First-principles data

hexagonal cerium beryllium chromium sulfide (Ce3BeCrS7) (space group P63, hexagonal), at 600 kelvin by DFT (r2SCAN) → frequency below which heat is carried (50%) 39 cm-1, frequency below which heat is carried (90%) 152 cm-1
orthorhombic Sr2Si (space group Pnma), at 600 K by DFT (r2SCAN) → lattice thermal conductivity within one 100 nm grain (a) 0.67 W/(m K), lattice thermal conductivity within one 100 nm grain (b) 0.77 W/(m K), lattice thermal conductivity within one 100 nm grain (c) 0.72 W/(m K)
tetragonal bismuth aluminum selenide (BiAl2Se4) (space group P4/nnc, tetragonal) by r2SCAN and r2SCAN+rVV10 → static dielectric constant 14.4
monoclinic Zn3TeS2 (space group Cc, monoclinic) by DFT (r2SCAN) → rms displacement along one axis at 298 K (Zn) 0.109 Å, rms displacement along one axis at 298 K (Te) 0.094 Å, rms displacement along one axis at 298 K (S) 0.093 Å